Formula  Case  Functional  Integrated spin magnetization in the atom's Voronoi volume [electrons]
Si-I  complex of a substitutional Sb atom and the C interstitial, charge +2, spin 1/2, about Cs symmetry, nucleus: Si with 4 Si at 2.34 to 2.36 Å, 3.25 Å from the atom with the most spin, mean of 2 alike  DD-PBE0 on HSE06 geometries  0.036